First-principles data

Zr5O6S4(105) surface (I4/mmm) by DFT (r2SCAN) → surface energy 1.20 J/m²
eta-Nb3Ni2Si(311) surface, no spin by DFT-PBEsol → surface energy 2.73 J/m²
ordered In0.5Ga0.5Te (Pnma) by r²SCAN+rVV10 → bulk modulus 24 GPa
Ag3Pt3O8 (P4_12_12) by DFT (r2SCAN) (remark: the magnetic order is undecided) → magnetic moment 0.07 μB per atom
ordered OsGe0.5Si0.5 (P2_1) by DFT (r2SCAN) → formation energy -0.11 eV per atom
CdS2 (P-42_1m) by hybrid DFT (HSE06) → computed least direct gap 2.64 eV, computed band gap with spin-orbit coupling 2.27 eV
Y2Mg3ONSe3Br (P2_1/m) by r²SCAN+rVV10 → formation energy -2.01 eV per atom
Sm4Cd2PdPtO12 (P-1) by derived from HSE06, and from the study of doping limits (r²SCAN, against HSE06's band edges) → span between the two doping limits 0.88 eV
GdSn2TaV8O28 (Pc) by DFT (r2SCAN) → shear modulus 30 GPa, Young's modulus 67 GPa
Lu3TaO7 (C222_1) by DFT (r2SCAN) → density 9.68 g/cm³, energy above competing phases 14 meV/atom, cohesive energy 7.37 eV/atom
ZnSiN2 (P-4m2) by DFT (r2SCAN) → density 4.95 g/cm³, energy above competing phases 102 meV/atom, cohesive energy 4.79 eV/atom
Ge(SeO4)2 (P-3) by G₀W₀@r²SCAN (with r²SCAN's spin-orbit coupling added) → computed least direct gap by G0W0 with spin-orbit coupling 5.49 eV, computed excess of the least direct gap over the band gap by G0W0 with spin-orbit coupling 0.28 eV
Tl11Nb8Se16 (R3m) by r²SCAN+rVV10 → density 8.18 g/cm³, energy above competing phases 41 meV/atom, cohesive energy 4.28 eV/atom, states at Fermi level 0.27 per eV per atom
SrAl2Te4 (I422) by DFT (r2SCAN) → shear modulus 16 GPa, Young's modulus 40 GPa
Ca7AgGe7(PF6)F42 (R3) by hybrid DFT (HSE06) → computed band gap with spin-orbit coupling 4.98 eV
AcNbO4 (P2/c) by DFT-PBEsol → density 7.36 g/cm³, energy above competing phases 9 meV/atom
SrMnSi (P4/nmm) by r²SCAN+rVV10 → density 3.70 g/cm³, cohesive energy 3.54 eV/atom, states at Fermi level 0.525 per eV per atom
Na4HgTe2 (P4/mmm) by G0W0 with spin-orbit coupling → computed band gap 1.80 eV
Cd2ZnBeTe4 (I-4) by HSE06+D3 → formation energy -0.47 eV per atom
Mn2Ni3Si(10-12) surface (P6_3/mmc) by DFT (r2SCAN) → surface energy 2.13 J/m²
MAB phase Mo2AlB2 (Cmmm) by DFT-PBEsol → density 7.30 g/cm³, energy above competing phases 20 meV/atom, states at Fermi level 0.39 per eV per atom
Ag3Au5In (C2/m) by DFT (r2SCAN) → bulk modulus 124 GPa
BaCe2O4(023) surface (Cmcm) by DFT (r2SCAN) → surface energy 0.84 J/m²
K2Na2BaSrO4 (P-3m1) by DFT (r2SCAN) → formation energy -1.81 eV per atom